- K₂CdGeO₄ (space group I4̄), (100)-oriented surface, thickness t = 5.9 Å: HISS CBM depth below vacuum 1.5 eV